{"compound": "monoclinic SrSnS2", "space_group": "P21/m, No. 11", "method": "HSE06", "calculated band gap Eg [eV]": 0.9}
{"compound": "tetragonal HfPt9Sn2", "space_group": "P4/mmm, No. 123", "system": "neutral point defect V_Pt (site 2 of 4), 24-atom supercell", "method": "HSE06", "remark": "doubtful: the average over energy may be far from the value at the Fermi level itself, and can even change the other way", "density of states within about 0.4 eV of the Fermi energy [states/eV per atom]": 0.229}
{"compound": "orthorhombic YGa4Al", "space_group": "Pmma, No. 51", "system": "neutral point defect Al_i, 48-atom supercell", "method": "OFR2", "density of states within about 0.4 eV of the Fermi energy [states/eV per atom]": 0.354}
{"compound": "orthorhombic Fr2Ni3Te4 (110)", "space_group": "Fmmm, No. 69", "system": "8.6 Å thin film", "method": "PBEsol", "calculated band gap Eg [eV]": 0.0}
{"compound": "tetragonal TaNb3Mn2Ru6", "space_group": "I4mm, No. 107", "method": "MS-PBEl", "remark": "doubtful: it includes the strain energy of another functional's geometry", "excess enthalpy over a mechanical mixture of P4/mmm Ta2MnRu3 and P4/mmm Nb2MnRu3 [meV per atom]": -0.380}
{"compound": "Nb3MoNi2Cu2", "space_group": "P4mm", "method": "r2SCAN", "density of states within about 0.4 eV of the Fermi energy [states/eV per atom]": 0.903}
{"compound": "orthorhombic HfTi2SiO8", "space_group": "Cmmm, No. 65", "method": "r2SCAN", "median photon energy of the optical transitions [eV]": 7.098}
{"compound": "monoclinic Au4Ag5In (100)", "space_group": "C2/m, No. 12", "system": "14.5 Å thin film", "method": "SG4", "remark": "doubtful: the k-mesh, or the interpolation on it, may be too coarse", "vacuum work function [eV]": 4.4}
{"compound": "monoclinic ordered Ge0.875Si0.125", "space_group": "Pm, No. 6", "system": "neutral point defect V_Ge (site 2 of 7), 32-atom simulation cell, Si-rich chemical potentials", "method": "AM05", "remark": "doubtful: it includes the strain energy of another functional's geometry", "defect formation energy [eV]": 2.5}
{"compound": "monoclinic Sb6SSe3Te5", "space_group": "Cm, No. 8", "method": "HISS", "calculated band gap Eg [eV]": 0.6}
{"compound": "MnFe2Ni", "space_group": "P-6m2", "system": "(11-20) surface, 6.1 Å film", "method": "PET-OMat-S (machine-learned potential)", "E_surf [J/m2]": 2.6}
{"compound": "Y3GaN", "space_group": "Pm-3m", "system": "neutral Y vacancy, 40-atom cell, from the pure elements", "method": "PBEsol", "defect formation energy [eV]": 2.1}